Calculated properties

At the DFT-r2SCAN level, AlMo2Si3 (No. 1) shows a density of electronic states at εF of 0.32 per eV per atom.

According to r2SCAN+U+rVV10 shifted to the HSE06 gap, MoTlCsBr6 (No. 163) has a RI (long-wavelength limit) of 2.07, an ε∞ of 4.27, a n(589 nm) of 2.06, a long-wavelength refractive-index anisotropy of 0.187, a 589 nm birefringence of 0.221 and a photon energy hν at the 1 per micron onset of direct absorption of 1.46 eV.

According to DFT-r2SCAN, ZnCuZrSc (No. 216) has a per-atom electron population of the occupied Sc(3d) states of 2.0, an EF-referenced center of mass of the occupied Sc 3d partial DOS of -1.67 eV, a per-atom electron population of the occupied Zr(4d) states of 3.5, an EF-referenced center of mass of the occupied Zr 4d partial DOS of -1.71 eV, a per-atom electron population of the occupied Cu(3d) states of 9.7 and an EF-referenced center of mass of the occupied Cu 3d partial DOS of -3.17 eV.

According to r2SCAN+rVV10, Ca3SbAs (Pmmn) has a mean Bader charge on calcium atoms of 1.39 e, a mean Bader charge on antimony atoms of -2.08 e and a mean Bader charge on arsenic atoms of -2.10 e.

At the r2SCAN+U level, CdCuLi2F6 (No. 15) shows an average volume of lithium atoms by Bader partitioning of 3.0 Å³, an average volume of copper atoms by Bader partitioning of 9.4 Å³, an average volume of cadmium atoms by Bader partitioning of 14.2 Å³ and an average volume of fluorine atoms by Bader partitioning of 15.1 Å³.

At the DFT-HSE06 level, Sn5P6O24 (No. 148) shows a calculated bandgap of 5.31 eV.

According to DFT-r2SCAN, PtGe4 (No. 68) has a formation energy from the elements of -0.04 eV per atom.

At the DFT-r2SCAN level, Sc4BCl6 (No. 55) shows an unscreened free-carrier plasma energy ħω_p of 1.53 eV, a lowest unscreened intraband plasma energy over electric-field directions of 0.64 eV, a lowest plasmon energy ħω_pl of 1.13 eV, an energy width of the transparent range above the plasmon of 0.40 eV, an αs (opaque sample) of 78 % and a daylight transmittance of a 10 nm film of 64 %.

At the DFT-r2SCAN level, gamma-erbium disilicate shows a per-atom electron population of the occupied Er(5d) states of 1.1, an erbium 5d band centre (filled states only, valence band top at zero) of -2.75 eV, a per-atom electron population of the occupied Si(3p) states of 0.9, a silicon 3p band centre (filled states only, valence band top at zero) of -3.91 eV, a per-atom electron population of the occupied O(2p) states of 5.1 and an oxygen 2p band centre (filled states only, valence band top at zero) of -2.20 eV.

According to r2SCAN+U, Sr2MnTeO6 (I4/m) has an in-plane (ab) electron effective mass of 0.46 mₑ and an electron effective mass along c of 0.39 mₑ.

According to DFT-r2SCAN, EuHP4O12 (No. 2) has an energy separation to the next valence band of the same spin of 0.00 eV and a ΔE to VB top of opposite spin of 0.34 eV.

According to DFT-r2SCAN, Mg2ScLa3 (No. 123) has a shear modulus of elasticity of 18.7 GPa, a tensile modulus of 47.5 GPa, a Poisson's ratio ν of 0.27, a density of 4.48 g cm⁻³, a bulk modulus of 34.5 GPa and a universal elastic anisotropy index of 2.9.